First-principles data

We ran PBEsol ΔSCF on r2SCAN geometries on the point defect C_O in monoclinic HfO2 in No. 14 (charge +4, on the O site with 3 Hf at 2.04 to 2.14 Å, atom: C with 2 O at 1.31 to 1.33 Å and 2 Hf at 2.38 to 2.62 Å, part of the defect) (remark: such values missed their lab check; less sure, as charge may have moved towards the hole) and found that its core-level C 1s binding-energy shift (relative to interstitial C at charge +4) is -2.91 eV.
When Al-for-Ir substitution at the CSL interface of IrAl(110) and WC-type TaN(0001) (Ta-terminated) (substituting on the most compressed Ir site, one antisite atom per 1.14 nm², matched at 9:16 surface cells, rotated by 5.9°, TaN strained by -0.4% and -4.2%) is calculated with r²SCAN (remark: not checked against measurements; an idealized interface, with no sites tried inside the TaN), the segregation energy from a substitutional site in bulk IrAl (negative if bound) is 0.06 eV.
We ran r2SCAN+rVV10 on the reaction Al-O + H2S → Al-SH + H-O of one molecule with one Al-O bond in non-crystalline Al2O3 (precursor complex for attack at the Al of one AlO4 unit, on a typical 1.75 Å bond whose leaving O is shared by 3 Al at 123° and 132° to it) (remark: a learned potential made the glass; other bonds change too) and found that its distance from the attacked Al to the leaving O is 1.75 Å, its distance from the attacked Al to the molecule's S is 3.00 Å, its distance from the molecule's S to the transferred H is 1.35 Å and its distance from the leaving O to the transferred H is 2.96 Å.
When the point defect Ni_C in cubic diamond (C) (net spin moment: 3 μB for charge -1, 2 μB for charge -2) is calculated with HISS, the mass-weighted displacement ΔQ between the charge states (-1/-2) is 0.90 amu^½ Å and the largest displacement of an atom between the charge states (-1/-2) is 0.10 Å.
We ran PBEsol with spin–orbit coupling + Boltzmann transport on fcc Ir(100) with one adsorbed Ir atom per cell (118 Å² surface supercell) (remark: the same calculation in r2SCAN missed its lab check) and found that its diffuseness 1 - p of electron scattering (share of drift momentum lost, 0 if specular) is 0.514, its added resistivity times thickness per surface of a thick film is 3.95 μΩ cm nm, its diffuse-scattering cross-section per defect is 29.0 Å² and its rise in resistivity times thickness over the clean surface's, scaled to one defect per nm² is 2.23 μΩ cm nm.
We ran r²SCAN on the N_i-N_i associate in Si-I (charge 0, C2h symmetry, local vibrational mode: the 4th highest of 8, shared by the defect's N and N) and found that its harmonic wavenumber is 737 cm-1 and its harmonic wavenumber (¹⁵N in place of ¹⁴N at both of the defect's N) is 720 cm-1.
We ran DD-PBE0 + transition-state theory with r2SCAN prefactors on oxygen vacancy in low-density amorphous InGaZnO4 (4.75 g/cm³) (168-atom cell, configuration 8) (remark: a learned potential made the glass; not checked against measurements; corrected for the glass's own relaxation; a lower path may be missing) and found that its log10 of the defect's diffusivity in cm²/s (at 100 °C, Fermi level at the conduction band minimum, with trapping at charge 0) is -44.7, its log10 of the defect's diffusivity in cm²/s (at 200 °C, Fermi level at the conduction band minimum, with trapping at charge 0) is -35.7, its log10 of the defect's diffusivity in cm²/s (at 300 °C, Fermi level at the conduction band minimum, with trapping at charge 0) is -29.8 and its log10 of the defect's diffusivity in cm²/s (at 400 °C, Fermi level at the conduction band minimum, with trapping at charge 0) is -25.6.
We ran CCSD(T)//ωB97X-D3(BJ) on the gas-phase dissociation SiH2F2 → SiHF2 + H (remark: not checked against measurements) and found that its bond dissociation energy at 0 K is 4.11 eV.
We ran optB88-vdW//rev-vdW-DF2 on the reaction Ni(acac)2* + H* → Ni(acac)* + Hacac* on Al/Ni-terminated NiAl(110) (Hacac: acetylacetone (enol), acac: acetylacetonate) (remark: the same calculation in rev-vdW-DF2 missed its lab check; only an estimate, as no saddle converged) and found that its activation barrier from the separately adsorbed reactants is 0.83 eV.
We ran PBEsol + Boltzmann transport on AlB2-type VB2 in No. 191 (remark: the same calculation in r2SCAN missed its lab check) and found that its phonon-limited resistivity at 295 K (along a) is 8.00 μΩ cm, its phonon-limited resistivity at 295 K (along c) is 6.01 μΩ cm and its phonon-limited resistivity at 295 K (averaged over directions) is 7.21 μΩ cm.
We ran transition-state theory with Eckart tunneling on CCSD(T)//ωB97X-D3(BJ) on the formation of MoO2F and CH3F from MoO2F2 and CH3 via gas-phase abstraction (remark: not checked against measurements; a large T1 diagnostic; its basis overbinds saddles with such heavy atoms, so the barrier is probably too low) and found that its log10 of the rate constant in cm³ molecule⁻¹ s⁻¹ (100 °C, high-pressure limit) is -29.7, its log10 of the rate constant in cm³ molecule⁻¹ s⁻¹ (200 °C, high-pressure limit) is -26.2, its log10 of the rate constant in cm³ molecule⁻¹ s⁻¹ (300 °C, high-pressure limit) is -23.8 and its log10 of the rate constant in cm³ molecule⁻¹ s⁻¹ (400 °C, high-pressure limit) is -22.2.
We ran PBEsol on HSE06 geometries on As on Si's site next to C on O's site in α-quartz SiO2 in P3221 (charge 0, spin 1/2, about C1 symmetry) and found that its net spin on all the As atoms is 0.03 electrons, its net spin on all the C atoms is 0.67 electrons, its net spin on all the O atoms is 0.25 electrons and its net spin on all the Si atoms is 0.05 electrons.
When the point defect Ti_Ge in diamond-cubic Ge (neutral defects, 1 × 10²⁰ cm⁻³, 300 K, RTA) is calculated with r2SCAN + T-matrix and Boltzmann transport (remark: this method missed its lab check), the phonon frequency (below which 50% of the heat is carried) is 1.1 THz and the phonon mean free path (below which 50% of the heat is carried) is 470 nm.
When the gas-phase dissociation RuCl(NH2) → Ru(NH2) + Cl is calculated with CCSD(T)//ωB97X-D3(BJ) (remark: not checked against measurements), the bond dissociation energy at 0 K is 4.18 eV.
We ran a collision-limit estimate on ωB97M(2)//PBE0-D3(BJ) with Lindemann falloff on the gas-phase reaction WO2F2 → WOF2 + O (remark: not checked against measurements; the products need a change of spin) and found that its log10 of an upper bound on the rate constant in s⁻¹ (300 °C, in 100 Pa of N2) is -45.0.
We ran HSE06 on r2SCAN geometries on an In atom (bonded to 6 O at 2.06 to 2.30 Å) in amorphous In-Ga-Zn oxide (In:Ga:Zn = 1:1:2) (defect-free, quenched sample 1) (remark: such values missed their lab check, which had only other elements; a learned potential made the glass; the sign means little, as η is near 1) and found that its quadrupole coupling C_Q of ¹¹⁵In is 192 MHz.